1. cubic BAs, complex formed by antisite arsenic on the boron sublattice and antisite arsenic on the boron sublattice, most favourable atomic arrangement for each defect charge: DD-r2SCAN (remark: the spin is unsure; the pair may not be bound; not checked against measurements) algebraically smallest eigenvalue of Pij, the elastic dipole tensor, in the +2 charge state with EF at the valence-band edge (positive if the crystal expands) 27.6 eV, second-largest principal value of the elastic dipole tensor Pij at q = +2 with the Fermi level at the valence band edge (positive sign for expansion) 30.6 eV, maximum principal elastic dipole, charge +2, EF − E_VBM = 0 (positive for expansion) 37.5 eV
2. solution-phase oxidation of the Si-Si linkage of SiF3-Si(SiH3)(GeH3)2 (a molecular cluster representing SiGe) by HO2⁻ in water, with 3 extra water molecules treated explicitly, 1 mol L⁻¹ etchant, oxidation via a multistep mechanism: ωB97M-V/C-PCM//B3LYP-D4 (remark: this method missed its lab check) free energy of activation ΔG_act (25 °C, max. rise from reactants or any prior minimum) 37.1 kJ mol⁻¹, base-10 logarithm of the per-bond Eyring rate in s⁻¹ at 25 °C and an etchant concentration of 1 mol L⁻¹ 6.3
3. aqueous cleavage of the Si-H bond of SiH(CH3)2-H (a cluster model of hydrogen-rich SiC or SiCO) by F⁻, 3 additional explicit H₂O, etchant at 1 mol L⁻¹, associative reaction path: DLPNO-CCSD(T)/CBS//B3LYP-D4 plus ωB97M-V/SMD solvation (remark: this method missed its lab check) G_rel of the reactant complex (RC) at 25 °C, with the infinitely separated reactants set to zero 33.2 kJ mol⁻¹, first transition-state free energy referenced to the reactants at infinite separation (silicon–fluorine bond formation, 25 °C) 91.8 kJ mol⁻¹, relative Gibbs energy ΔG of INT2 (bond cleaved, incoming group bound to the central atom, 25 °C, separated reactants as zero) 104.5 kJ mol⁻¹, G(TS3, H transfer) − G(isolated reactants) at 25 °C 111.5 kJ mol⁻¹, relative free energy of the product complex (PC) at 25 °C, with the sum of the isolated reactants set to zero -7.6 kJ mol⁻¹
4. w-AlN, complex formed by lithium substituting for aluminum and sulfur substituting for nitrogen, q = +2, S = 3/2, approximately C_3v symmetry: r2SCAN on HSE06 geometries (remark: the ground state is unsure) integrated spin density summed over all Al sites 0.04 electrons, integrated spin density summed over all Li sites 0.09 electrons, integrated spin density summed over all N sites 2.69 electrons, integrated spin density summed over all S sites 0.18 electrons
5. HF adsorbed on Si-terminated ZrSi2(021) (axes c < a < b): rev-vdW-DF2 (remark: this method missed its lab check on binding energies) harmonic free energy of adsorption at 10 Pa and 200 °C 0.57 eV, harmonic free energy of adsorption at 10 Pa and 300 °C 0.78 eV, harmonic free energy of adsorption at 10 Pa and 400 °C 1.00 eV
6. CaF2 [Fm-3m], lanthanum substituting for calcium, net spin moment: 1 μB for charge 0, 0 μB for charge -1, metastable defect configuration for charge -1: HISS (remark: a lower electronic state was found; such values missed their lab check) PL FWHM (0 K, hole capture, initial charge -1) 0.61 eV
7. a-In-Ga-O (cation ratio In:Ga = 1:1), In atom (bonded to 6 O; to 5 O without the defect; 2.47 Å from the defect) at interstitial H (charge -1; as a hydroxyl; nearest metals Ga at 2.4 Å, In at 2.5 Å, In at 2.6 Å, Ga at 3.1 Å and In at 3.2 Å): r2SCAN (remark: such values missed their lab check, which had only other elements; a learned potential made the glass; metals trap two of the electrons, and in HSE06 such forms are almost never as stable as charge +1; includes a lasting rearrangement of the glass; the sign means little, as η is near 1) ¹¹⁵In quadrupolar coupling constant C_Q -180 MHz, electric field gradient asymmetry parameter 0.94
8. a-In-Ga-O (cation ratio In:Ga = 1:5), O atom (of a hydroxyl; neighbours Ga at 1.84 Å (which has 4 O), In at 2.15 Å (6 O); H at 0.987 Å; 0.99 Å from the defect) at interstitial H (charge +1; as a hydroxyl; nearest metals Ga at 2.2 Å, Ga at 2.5 Å, In at 2.6 Å, Ga at 2.8 Å and Ga at 3.0 Å): LAK ΔSCF on r2SCAN geometries (remark: a learned potential made the glass; without the cell's charged background, about 0.2 eV higher per unit of positive charge) EB(O 1s) − ⟨EB(O 1s, defect-free film)⟩ 1.53 eV